First-principles data

According to rev-vdW-DF2//r2SCAN+rVV10, the reaction [C4H7O]* + Hf(NMe2)4 → NMe2* + [C4H7O]Hf(NMe2)3* (Hf(NMe2)4 = tetrakis(dimethylamido)hafnium) at a full inhibitor layer of butanal (bound by butanal → C4H7O* + ½ H2; 3.8 per nm²) on bare Ru(0001) (1.57 nm² cell) (remark: not checked against measurements) has an energy of the adsorbed products relative to the separated reactants of 0.10 eV.
At the optB88-vdW//rev-vdW-DF2 level, the reaction cyclo[CCHCH(O)CHCHCH]* + O* → cyclo[CCCH(O)CHCHCH]* + OH* on Mo(321) (remark: not checked against measurements) shows a ΔEr (each adsorbed species calculated separately) of -0.09 eV.
According to optB88-vdW//r2SCAN+rVV10, the reaction Si-H* + SiMe3(NMe2) → Si-NMe2* + SiHMe3 (SiMe3(NMe2) = (dimethylamino)trimethylsilane) on α-cristobalite SiO2(101) with 4.9 Si-H per nm² (1.63 nm² cell) (remark: not checked against measurements) has an energy of the adsorbed products relative to the separated reactants of -0.77 eV, a ΔEr for non-interacting reactants going to non-interacting products of -0.31 eV and an energy cost of desorbing the volatile by-product of 0.45 eV.